| Formula | Space group | Theory | Volume [Å3/atom] |
|---|---|---|---|
| TaNbSb | P4/nmm | DFT (r2SCAN) | 20.0 |